First-principles data

formula, space group, case, theory, result
C₈H₈OSe₂, P1̄, at 1 GPa, HSE06+D3, longest C–neighbour distance in the first coordination sphere 1.503 Å; relative volume change -7.231 %
C₆H₆In₂F₂O₄, P1̄, at 0.5 GPa, r2SCAN+D3(BJ), longest C–neighbour distance in the first coordination sphere 1.396 Å; relative volume change -2.420 %
C₄H₁₆Cl₆N₂Pt, Immm, -, HSE06+D3, longest C–neighbour distance in the first coordination sphere 1.086 Å
C₁₂H₁₂N₂Te₂, P1̄, at 2 GPa, r2SCAN+D3(BJ), longest C–neighbour distance in the first coordination sphere 1.487 Å; relative volume change -11.30 %